Computed values

Formula  System  Theory  Remark  Single-point removal energy of neutral N with no geometry optimization [eV]
N-modified Mo(100) (15.2 N nm⁻² added to the bare surface)  recoil ejection of N from the surface, kick along the outward normal to the N atom, which has 3 N-Mo bonds to the surface and is outermost, 0.79 nm² cell at 0 K  PBEsol on r²SCAN geometries  the same calculation in r2SCAN missed its lab check on differences between elements' cohesive energies  8.55